Computed values

We ran DFT-PBE on RuCuAl4 (I422) and found that its density of states within about 0.2 eV of the Fermi energy is 0.509 states/eV per atom.
When GeSiSn$_{2}$ (Cm) is calculated with DFT (LDA), the density of states within about 0.2 eV of the Fermi energy is 0.399 states/eV per atom.
When rhombohedral Sb (R$\bar{3}$m) is calculated with DFT-PBE (remark: doubtful), the density of states within about 0.2 eV of the Fermi energy is 0.071 states/eV per atom.
We ran DFT-PBEsol on the IrLaP(110) surface (I4$_{1}$md) (7.3 Å slab) and found that its density of states within about 0.2 eV of the Fermi energy is 0.500 states/eV per atom.
When the HfN$_{4}$Ti$_{3}$(110) surface (P4/mmm) (8.7 Å slab) is calculated with DFT-PBE, the density of states within about 0.2 eV of the Fermi energy is 0.506 states/eV per atom.
When the NiAs-type CuSn(10$\bar{1}$0) surface (7.3 Å slab) is calculated with DFT (LDA) (remark: doubtful), the density of states within about 0.2 eV of the Fermi energy is 0.486 states/eV per atom.
When a two-dimensional (2D) nanosheet of 1T'-MoTe$_{2}$ (thickness of 2 layers) is calculated with r2SCAN+rVV10, the density of states within about 0.2 eV of the Fermi energy is 0.198 states/eV per atom.
We ran DFT-PBE on PtSi$_{2}$Ti (Pmc2$_{1}$) and found that its density of states within about 0.2 eV of the Fermi energy is 0.599 states/eV per atom.